Calculated properties

Compound & Case & Method & Remark & Result \\
\hline
pristine TiN (100) facet & surface Ti atom (bonded to 5 N, and to N of the adsorbate; 0.1 Å below the adsorbate-free surface's top heavy atom) beside intact adsorbed Zr(NMe2)4, areal coverage of 0.86 per square nanometer & r2SCAN ΔSCF on r2SCAN+rVV10 geometries & its lab check passed, but had no case like this & Ti 2p3/2 BE shift from the substrate signal -0.09 eV; initial-state term of ΔEB(Ti 2p3/2) relative to the substrate line -0.12 eV; Ti 2p3/2 XPS shift due to final-state effects, measured from the substrate's own peak 0.03 eV \\
clean C54-TiSi₂(001) slab & surface Ti atom (bonded to 8 Si, and to S of the adsorbate; level with the adsorbate-free surface's top heavy atom) beside intact adsorbed EtSH, areal coverage of 0.64 per square nanometer & RPBE ΔSCF on r2SCAN+rVV10 geometries & its lab check passed, but had no case like this; the thin slab distorts; the surface is metastable, as it has a lower form & Ti 2p3/2 BE shift from the substrate signal 0.47 eV \\